First-principles data

MgZnSe2 (R-3m) (+3.38% shear strain between [11-20] and [0001]) was studied in r2SCAN (remark: doubtful), where its hole effective mass (harmonic mean over directions) equals 0.536 m_0.